Simulation summary

crystal & symmetry & case & theory & lowest optical-branch frequency at the BZ center (negative for an imaginary mode) [cm^-1] \\
\hline
rhombohedral LaAuO₂ & #166 & (0001) in-plane biaxial strain of +1.5% & DFT-LDA & 81.73 \\
orthorhombic Al₃AsSb₂ & #44 & - & DFT-LDA & 67.23 \\
cubic TiRh₃ & #221 & uniaxially strained by -3% along [001] & r2SCAN meta-GGA & 163.0 \\
tetragonal Ca₂CdSe₂F₂ & #115 & - & PET-MAD-S 1.6 (machine-learned potential) & 59.89 \\